Computed values

Crystal	Space group	Case	Method	Mean distance to the nearest neighbour [Å]	Distance between the film's outermost nuclei [Å]	Shortest distance between two atoms [Å]
Bi₃AsTe₃ (010) surface	P2₁/m, monoclinic	10.8 Å thick film	PBEsol	2.907	8.628	2.806
RhAs	Pnma	(100) surface, 11.2 Å film	r²SCAN	2.421	10.63	2.383
BaPdIn (001) surface	C2/m, monoclinic	11.4 Å thick film	r²SCAN	2.801	9.555	2.702
Y₃CuGa₂Al₃ (10-10) surface	P-62m, hexagonal	6.0 Å thick film	r²SCAN	2.735	4.849	2.661
Cs2NbCl4I2	I4/mmm	(100) surface, 3.9 Å film	r²SCAN	2.763	3.388	2.422
CsLiCu2Br4	I222	(001) surface, 13.5 Å film	HSE06	2.491	12.19	2.266
Na₂ThF₆ (11-20) surface	P-31m, trigonal	5.6 Å thick film	HSE06	2.207	3.983	2.169
La3Rh2AgIn3	P-62m	(10-10) surface, 19.6 Å film	r²SCAN	2.900	18.60	2.725